Simulation summary

According to r2SCAN with a full core hole, an O atom (neighbours Ga at 1.87 Å (which has 4 O), Ga at 1.91 Å (5 O), Zn at 2.15 Å (4 O), Zn at 2.24 Å (3 O); 3.17 Å from the defect) at an O vacancy (charge 0; the missing O was bonded to 1 Ga and 3 Zn; nearest metals Ga at 1.6 Å, Zn at 1.8 Å, Zn at 1.8 Å, Zn at 3.1 Å and Ga at 3.4 Å) in melt-quenched amorphous InGaZnO₄ (quench rate 3 K/ps) (1 eV line broadening, absolute energy scale set by the measured peak of ZnO) (remark: not checked against measurements; a learned potential made the glass) has an oxygen K-edge photoabsorption cross section at peak 1 of 3 of 1.43 Mb, a σ_abs at O K-edge peak 2 of 3 of 1.05 Mb and an oxygen K-edge X-ray absorption cross section at peak 3 of 3 of 0.35 Mb.